Simulation summary

O8 Ti3 Zr1 (Cmmm), +1.5% shear deformation between [100] and [010]; GFN1-xTB (tight binding) (remark: without LO-TO splitting); highest Γ-point phonon frequency 683 1/cm
Ge2 Nb1 O6 Zr1 (P4/mmm); SevenNet-0 (machine-learned potential) (remark: without LO-TO splitting); highest Γ-point phonon frequency 762 1/cm